{"compound": "Al₇BN₈", "space_group": "Cm", "system": "calcium dopant on a boron site, chemically ordered alloy, elemental reservoirs (Δμi = 0 for all species)", "method": "r2SCAN with HSE06 band edges", "remark": "not converged with the cell's size; not checked against measurements", "formation energy with Fermi level in mid gap [eV]": -0.82, "most stable charge with Fermi level in mid gap [e]": -1}
{"compound": "ordered In₀.₁₂₅Al₀.₈₇₅N", "space_group": "Cm", "system": "palladium dopant on an aluminum site, ordered compound, not a random alloy, Wyckoff site 2a, 4 × N at d_avg = 1.91 Å, Δμi = 0 for every element i (relative to the pure element)", "method": "rev-vdW-DF2 with HSE06 band edges", "remark": "not checked against measurements", "formation energy with Fermi level in mid gap [eV]": 7.05, "most stable charge with Fermi level in mid gap [e]": 0.00}
{"compound": "YAG (Y₃Al₅O₁₂)", "system": "silver dopant on an aluminum site, at the 16a Wyckoff position, CN = 6 (O), d_avg = 1.92 Å, Δμi = 0 for all exchanged species, referenced to the pure elements", "method": "rev-vdW-DF2 with HSE06 band edges", "remark": "not checked against measurements", "formation energy with Fermi level in mid gap [eV]": 9.18, "most stable charge with Fermi level in mid gap [e]": -1}
{"compound": "ordered Mg₀.₁₂₅Zn₀.₈₇₅Se", "space_group": "F4̄3m", "system": "gadolinium dopant on a magnesium site, chemically ordered alloy, elemental reservoirs (Δμi = 0 for all species)", "method": "rev-vdW-DF2 with HSE06 band edges", "remark": "the guest's 4f shell is frozen; not checked against measurements", "formation energy with Fermi level in mid gap [eV]": -0.34, "most stable charge with Fermi level in mid gap [e]": 1}